Computed values

HSE run on GeSc2Se2Te2 (P1) finished: calculated band gap = 0.39 eV
GGA-PBE run on TiSiO4 (P-6m2) finished: calculated smallest direct gap = 3.849 eV